Calculated properties

- TiN(111)/o-Hf$_{0.5}$Zr$_{0.5}$O$_{2}$/TiN(111) heterostructure with extra O at an areal density of 5.6 nm⁻², O vacancy (3.8 Å into the orthorhombic Hf0.5Zr0.5O2 from the electrode's outer plane that the polarization points away from; nearest its centre are Zr at 1.9 Å, Hf at 2.0 Å and Zr at 2.1 Å) in a stack: PBEsol on r2SCAN geometries (remark: atoms' shifts narrowly missed their lab check; one small model of the interface; the oxide has a head-to-head domain wall) initial-state Zr 3d binding-energy shift caused by the defect (one atom 1.9 Å from the defect's centre) -0.32 eV, initial-state Hf 4f binding-energy shift caused by the defect (one atom 2.0 Å from the defect's centre) -0.02 eV, initial-state Zr 3d binding-energy shift caused by the defect (one atom 2.1 Å from the defect's centre) -0.37 eV, initial-state O 1s binding-energy shift caused by the defect (one atom 2.4 Å from the defect's centre) 0.18 eV, initial-state O 1s binding-energy shift caused by the defect (one atom 2.5 Å from the defect's centre) 0.31 eV, initial-state O 1s binding-energy shift caused by the defect (mean over 2 atoms 2.6 Å from the defect's centre) 0.12 eV
- o-Hf$_{0.5}$Zr$_{0.5}$O$_{2}$(100) on a-SiO$_{2}$, interstitial H (charge +1; 0.4 Å into the orthorhombic Hf0.5Zr0.5O2 from the interface; nearest its centre are H at 0.0 Å, O at 1.0 Å and O at 2.1 Å) in a stack: PBEsol on HSE06 geometries (remark: atoms' shifts narrowly missed their lab check; one small model of the interface; the alloy is an ordered stand-in) initial-state Zr 3d binding-energy shift caused by the defect (one atom 2.8 Å from the defect's centre) 0.24 eV, initial-state O 1s binding-energy shift caused by the defect (one atom 2.9 Å from the defect's centre) 0.28 eV, initial-state Hf 4f binding-energy shift caused by the defect (one atom 3.0 Å from the defect's centre) 0.22 eV, initial-state O 1s binding-energy shift caused by the defect (one atom 3.2 Å from the defect's centre, the lower in value of 2 sorts there) 0.24 eV, initial-state O 1s binding-energy shift caused by the defect (one atom 3.2 Å from the defect's centre, the higher in value of 2 sorts there) 0.32 eV, initial-state O 1s binding-energy shift caused by the defect (mean over 2 atoms 3.3 Å from the defect's centre) 0.17 eV